Computed values

| crystal | symmetry | system | method | result |
|---|---|---|---|---|
| beta-U₃O₈ | - | - | GGA-PBEsol | maximum local spin moment 0.657 μ_B |
| Al₄Hf₂NbC₆ | #166 | Zr atom occupying a Hf lattice site, 1-in-8 replacement | HSE06 | DOS within ~0.4 eV of E_F 0.140 states/eV per atom |